Calculated properties

Calculations on LiGaH4 (space group I4_1) with r2SCAN meta-GGA yield a formation energy from the elements of -0.1 eV/atom.
With r2SCAN meta-GGA, we obtain for Y2GeSi2 (space group Immm) a formation energy from the elements of -0.7 eV/atom.
With r2SCAN meta-GGA, we obtain for K3VO4 (space group I-42m) a formation energy from the elements of -2.3 eV/atom.
With r2SCAN meta-GGA, we obtain for BaMg2S3 (space group Cc) a formation energy from the elements of -1.8 eV/atom.
With r2SCAN meta-GGA, we obtain for Li2O2 (space group Pnnm) a formation energy from the elements of -1.5 eV/atom. Experimentally, Li2O2 (P63/mmc) has a formation enthalpy of -634.3 kJ/mol (298.15 K).
Calculations on TlAlTe2 (space group I-42d) with r²SCAN+rVV10 yield a formation energy from the elements of -0.5 eV/atom.
Calculations on Ca2NbO3N (space group P212121) with r²SCAN+rVV10 yield a formation energy from the elements of -2.8 eV/atom.
With r²SCAN+rVV10, we obtain for ScInO2 (space group R-3m) a formation energy from the elements of -2.8 eV/atom.
Calculations on RaNiO3 (space group P6_3/mmc) with r²SCAN+U yield a formation energy from the elements of -1.8 eV/atom.
With r2SCAN meta-GGA, we obtain for Mg2RuH6 (space group Fm-3m) a formation energy from the elements of -0.4 eV/atom.
Calculations on K2TlInTe4 (space group I-42m) with DFT (PBEsol) yield a formation energy from the elements of -0.6 eV/atom.
With r2SCAN meta-GGA, we obtain for AlSi7O5N7 (space group P1) a formation energy from the elements of -2.0 eV/atom.